First-principles data

Calculations on ZrSiC2 (P3m1, no. 156) with PET-OMat-S (machine-learned potential) (remark: without LO-TO splitting) yield a highest zone-center phonon of 810 cm⁻¹.

Calculations on SnNiC (F-43m, no. 216) with PBE yield a lowest optical phonon at the zone centre (negative if imaginary) of -176.9 cm⁻¹.